{"formula": "Ge4Se3S", "sg": "P-1, #2", "case": "boron at the selenium position (B_Se), an ordered alloy, on the 2i site with 3 Ge neighbours at a mean 2.56 Å", "xc": "r²SCAN+rVV10", "remark": "this charge state isn't settled", "distance from the B atom to its nearest neighbour, Ge (charge -3) [Å]": 2.10, "displacement of the B atom from the lattice site (charge -3) [Å]": 0.22}